Calculated properties

| Formula | System | Theory | Remark | Shortest bond length Si-Si [Å] | Longest bond length Si-Si [Å] | Bond length Si-N (to the adsorbate) [Å] |
|---|---|---|---|---|---|---|
| bare Si(100), with buckled dimers (p(2×2)) | surface Si atom (bonded to 3 Si, and to N of the adsorbate; 0.4 Å below the adsorbate-free surface's top heavy atom) beside reacted SiH3(NiPr2) (split into C6H16NSi (on Si) and H (on Si)), coverage 0.85 per nm² | r2SCAN+rVV10 | other products may be lower | 2.35 | 2.39 | 2.00 |